Simulation summary

## strontium ruthenium titanium oxide (Sr2RuTiO6) [No. 123], +1.6% equibiaxial strain in (001)
DFT-PBE results
lattice strain perpendicular to the (001) planes: -0.963 %

## RbNaH2O2 [Pm], +2% biaxial strain in the (001) plane
DFT-PBE results
lattice strain perpendicular to the (001) planes: -0.953 %

## BaSrTi2O6 (BST50) [No. 123], -1.5% equibiaxial strain in (001)
DFT-PBEsol results
lattice strain perpendicular to the (001) planes: 1.010 %

## Pb2ZrNbO6 [P4mm], -1.2% biaxial strain in the (001) plane
DFT (r2SCAN) results
lattice strain perpendicular to the (001) planes: 1.571 %

## barium calcium chromium oxide (BaCaCr2O6) [No. 123], -3% equibiaxial strain in (001)
DFT-PBEsol results
remark: not the ground state
lattice strain perpendicular to the (001) planes: 3.687 %

## lead niobium ruthenium oxide (Pb2NbRuO6) [No. 123], -0.75% equibiaxial strain in (001)
DFT-PBE results
lattice strain perpendicular to the (001) planes: 0.477 %

## MgZnO2 [P4/mmm], -0.75% biaxial strain in the (001) plane
DFT-PBEsol results
lattice strain perpendicular to the (001) planes: 0.666 %

## manganese platinum nickel nitride (Mn6PtNiN2) [No. 123], +1.2% equibiaxial strain in (001)
DFT (LDA) results
lattice strain perpendicular to the (001) planes: -0.551 %